Task: estimate the r²SCAN result for a (10-2) slab of iron gallium silicide Fe5Ga2Si in No. 12.
Answer: work function φ 4.45 eV

Q: What does r²SCAN give for Li5Cu(PO4)2 in No. 6?
A: The lattice thermal conductivity along the most conductive direction at 300 K (BTE, r2SCAN) is 3.70 W/(m K).

Q: What does HSE06 give for MgCdZn2S4 in I-4?
A: The calculated energy gap is 3.23 eV.

Q: What does r²SCAN give for a (010) slab of lithium barium yttrium telluride LiBaYTe3 in No. 63?
A: The γ_surf is 0.48 J/m².

Q: What does r²SCAN give for the yttrium platinum germanide YPt2Ge in No. 62?
A: The net spin moment is 0.00 μB/atom.

Task: estimate the r²SCAN+U result for Ca2Cu(PO4)2 in No. 2 (remark: without scattering by spins).
Answer: lattice thermal conductivity along the a axis at 300 K from the Boltzmann transport equation with r2SCAN+U 1.50 W/(m K), b-axis lattice thermal conductivity κl at T = 300 K from Boltzmann transport theory at the r²SCAN+U level 1.91 W/(m K), c-axis lattice thermal conductivity at 300 K from the Boltzmann transport equation with r2SCAN+U 1.30 W/(m K), maximum directional κL at 300 K from the r2SCAN+U phonon Boltzmann transport equation 1.95 W/(m K) and orientation-averaged κph at 300 K with all elements monoisotopic (Boltzmann transport, r2SCAN with a Hubbard U correction) 1.60 W/(m K)

Measurements on Ta2Si (C16, I4/mcm) find a density of 13.5 g/cm³.
Q: What does r²SCAN give for the tantalum silicide Ta2Si in No. 62?
A: The ρ_calc is 13.30 g/cc, the energy of cohesion is 7.44 eV/atom and the DOS at EF is 0.31 per eV per atom.

Task: estimate the r²SCAN result for the hafnium zirconium nitride HfZr2N4 in No. 63.
Answer: G-modulus 119 GPa and Young modulus 305 GPa

Task: estimate the r²SCAN+rVV10 result for the bismuth indium oxide BiInO2 in No. 11.
Answer: ΔEf -1.33 eV/atom

Task: estimate the r²SCAN result for a (101) slab of yttrium hafnium nitride Y5HfN5 in No. 12.
Answer: work function φ 2.08 eV

Task: estimate the PET-MAD, anharmonic (SCPH), static frequency at 300 K, on a structure that the potential relaxed and DFT didn't result for the gallium vanadium oxide Ga3VO7 in No. 160 (temperature: 300).
Answer: static ω(Γ) of the lowest optical branch at T = 300 K (SCPH, MLIP) 32 cm-1

Task: estimate the r²SCAN result for CaAlO(BO3) in No. 37.
Answer: ρ_calc 2.61 g/cc, decomposition energy ΔEd (compound minus competing phases) 10 meV/atom and energy of cohesion 6.45 eV/atom